DFT results

[HSE06] quartz (SiO2) [P3221], H interstitial defect paired with a H interstitial defect, charge -1, spin 1/2, about C2 symmetry, nucleus: O with 2 Si at 1.58 to 1.69 Å, 2.61 Å from the atom with the most spin, mean of 2 alike (remark: this charge is never the stable one): ¹⁷O Fermi contact term = -6.24 MHz, uniaxial hyperfine constant b of the oxygen-17 nucleus (A∥ = a + 2b) = -3.59 MHz, ¹⁷O quadrupolar coupling constant C_Q = -5.39 MHz, quadrupole asymmetry parameter = 0.43, Voronoi atomic spin population ρ = 0.021 electrons, net s-electron spin within the atom's projector augmented-wave sphere = 0.001 electrons
[r2SCAN on HSE06 geometries] m-HfO2, O self-interstitial, charge -1, spin 1/2, about C1 symmetry, nucleus: O with 1 O at 2.03 Å and 3 Hf at 2.08 to 2.20 Å, 2.03 Å from the atom with the most spin (remark: this charge is never the stable one; in a test radical the isotropic part was over 25% off the all-electron value): ¹⁷O Fermi contact term = -69.9 MHz, uniaxial hyperfine constant b of the oxygen-17 nucleus (A∥ = a + 2b) = -63.2 MHz